DFT results

indium gallium oxide (amorphous, 1 In per 1 Ga), O atom (bonded to 1 In and 2 Ga; 2.07 Å from the defect) at interstitial H (charge -1; as a hydroxyl; nearest metals In at 2.6 Å, In at 2.7 Å, Ga at 2.8 Å, In at 2.8 Å and In at 3.0 Å)
functional: DFT (r2SCAN)
remark: not checked against measurements; a learned potential made the glass; the structure isn't a minimum in HSE06; metals trap two of the electrons, and in HSE06 such forms are almost never as stable as charge +1; includes a lasting rearrangement of the glass; without the cell's charged background, about 0.2 eV higher per unit of positive charge; with the core hole its sign may differ
initial-state O 1s binding-energy shift (relative to its element's mean in the defect-free film): 0.37 eV
initial-state O 1s binding-energy shift (relative to the same atom without the defect): 0.32 eV

isolated Y⁰–W⁰ atom pair, head-on impact, CM-frame energies, lowest electronic state obtained
functional: scalar-relativistic CCSD(T)
remark: not checked against measurements
distance of closest approach (at 300 eV): 0.939 Å
distance of closest approach (at 1000 eV): 0.699 Å

Si(100)-(2×1) passivated with one Cl per dimer atom (two per dimer), etch step (*Ge)(*Si)(*SiCl)SiCl + HCl(g) → (*Ge)(*Si)SiCl2 + *SiHCl (HCl breaking the Si-Si dimer bond; Ge in place of one of the site's Si neighbours), 1.18 nm² slab cell
functional: rev-vdW-DF2//r2SCAN+rVV10
remark: not checked against measurements
adsorption energy before reaction (negative if bound): -0.14 eV
reaction energy (from the separated reactants to the product): -0.05 eV

amorphous InGaZnO4, O atom (neighbours Zn at 2.09 Å (which has 3 O), In at 2.10 Å (6 O), In at 2.25 Å (5 O), In at 2.33 Å (6 O); 2.57 Å from the defect) at an O vacancy (charge 0; the missing O was bonded to 1 In, 1 Ga and 2 Zn; nearest metals Zn at 1.5 Å, Ga at 2.0 Å, Zn at 2.3 Å, In at 2.9 Å and Ga at 3.3 Å)
functional: HSE06 ΔSCF on r2SCAN geometries
remark: not checked against measurements; a learned potential made the glass
core-level O 1s binding-energy shift (relative to its element's mean in the defect-free film): -0.06 eV

gas-phase reaction HN(CH3)2 + cyclo[OSiH2OSiH2OSiH2] → CH3N(CH3)SiH2OSiH2OSiH2OH, second reactant: a molecular model of a siloxane ring of three Si; surface modeled: silica
functional: ωB97X-D3(BJ)
H-N distance (reacting bond in the first reactant): 1.01 Å
H-N Mayer bond order (reacting bond in the first reactant): 0.98
Si-O distance (reacting bond in the second reactant): 1.64 Å
Si-O Mayer bond order (reacting bond in the second reactant): 1.11
Hirshfeld charge on the Si at the reaction site in the second reactant: 0.51 e

dissociation step *NCCHO → *HCO + *CN on the (111) facet of Cu
functional: RPBE//rev-vdW-DF2
remark: not checked against measurements
reaction energy (each species adsorbed separately): -0.01 eV

bare Ru(0001) surface, surface Ru atom (bonded to 9 Ru, and to C of the adsorbate; level with the adsorbate-free surface's top heavy atom; one of 3 alike) beside intact adsorbed aniline, 0.99 nm⁻² coverage
functional: RPBE ΔSCF on r2SCAN+rVV10 geometries
remark: its lab check passed, but had no case like this
core-level Ru 3d5/2 binding energy (from the Fermi level, calibrated to one measured line): 279.75 eV
core-level Ru 3d5/2 binding-energy shift (relative to the substrate's own line): -0.24 eV

gaseous Ga(PH3)⁻, triplet, anion of: (phosphine)gallium
functional: ωB97X-D3(BJ)
Hirshfeld charge on the Ga atom: -0.81 e
Hirshfeld charge on the phosphine ligand: -0.19 e
Hirshfeld spin population on the Ga atom: 1.51
Hirshfeld spin population on the phosphine ligand: 0.48

V_Si near the SiO2/Si(110) interface, site with 4 bonded Si neighbours, 8.6 Å into Si from interface 1
functional: TASK
remark: one site in one model; the same calculation in HSE06 missed its lab check
effective correlation energy U (charge +1): 0.29 eV
effective correlation energy U (charge 0): 0.73 eV
effective correlation energy U (charge -1): 0.11 eV

nitrogen interstitial in the subsurface region of Al3Ta(110) (Al-terminated), N: 1.4 at./nm², strongest-binding site ≤ 2.15 Å deep
functional: rev-vdW-DF2
vibrational frequency of N in the fixed host (lowest of three modes): 234 cm⁻¹
vibrational frequency of N in the fixed host (middle of three modes): 368 cm⁻¹
vibrational frequency of N in the fixed host (highest of three modes): 682 cm⁻¹

Cl interstitial in an amorphous In-Ga mixed oxide (In:Ga = 3:1 by moles of metal), at a site where it rests at charge -1 as a chloride ion, with Cl bonded to In at 2.54 Å, In at 2.60 Å, Ga at 2.61 Å, In at 2.91 Å, In at 2.96 Å, Fermi level at the conduction band minimum, against ½Cl2
functional: hybrid DFT (HSE06)
remark: a learned potential made the glass; not checked against measurements; one site in one model
formation energy (charge -1): 0.08 eV

amorphous In-Ga-Zn oxide (In:Ga:Zn = 3:2:1), In atom (bonded to 5 O; 2.56 Å from the defect) at an O vacancy holding one H (charge +1; as H on metal; the missing O was bonded to 2 In and 2 Ga; nearest metals In at 2.0 Å, Ga at 2.3 Å, In at 2.3 Å, Ga at 2.4 Å and In at 2.9 Å)
functional: LAK on r2SCAN geometries
remark: such values missed their lab check, which had only other elements; a learned potential made the glass
quadrupole coupling C_Q of ¹¹⁵In: 70 MHz